Calculated properties

According to PBE, GaAl2Sb2As in P3m1 (+1% biaxial strain in the (10-10) plane) (remark: without LO-TO splitting) has a highest optical phonon frequency at Γ of 333 1/cm.

At the PBEsol level, HfGeSi₄N₈ in F-43m shows a C44 of 192.9 GPa, a Poisson's ratio (Voigt–Reuss–Hill average) of 0.271, a longitudinal wave speed c_L in a polycrystal of 8.697 km/s, a polycrystalline transverse sound velocity of 4.873 km/s and a Debye temperature from elastic constants of 765.7 K.

According to PBEsol+D3(BJ), ordered Sn₀.₅Ge₀.₅O₂ in Cmmm has a lowest Γ-point phonon frequency excluding acoustic modes (imaginary reported as negative) of 37.26 1/cm.

At the PBE+D3 level, AsP₂ in C2/m shows a N(E) within ~0.4 eV of E_F of 0.358 states/eV per atom.